Simulation summary

Formula  Space group  System  Theory  Relative change in the (0001) interplanar spacing [%]
iron aluminum fluoride (FeAl2F9)  P-3m1, No. 164  (0001) biaxial strain, ε = +1%  DFT-PBE  -1.057
ordered Ta0.5Nb0.5C  R-3m, No. 166  (0001) biaxial strain, ε = -1.5%  DFT-PBE  1.061